Q: What does HSE06 on r2SCAN geometries give for a Zn atom (bonded to 4 O; 3.99 Å from the defect) at an O vacancy (charge 0; the missing O was bonded to 1 In and 2 Ga; nearest metals Ga at 1.4 Å, Ga at 1.5 Å, In at 2.3 Å, In at 3.3 Å and In at 3.7 Å) in InGaZnO4 quenched into the amorphous state at 270 K ps⁻¹ (remark: such values missed their lab check; a learned potential made the glass; includes a lasting rearrangement of the glass)?
A: The ⁶⁷Zn C_Q is 34.4 MHz.